{"compound": "BaLaMnNbO₆", "space_group": "No. 1", "method": "HSE06", "calculated energy band gap [eV]": 3.5}
{"compound": "Fr₂CoO₃", "space_group": "No. 63", "method": "HSE06", "calculated energy band gap [eV]": 3.0}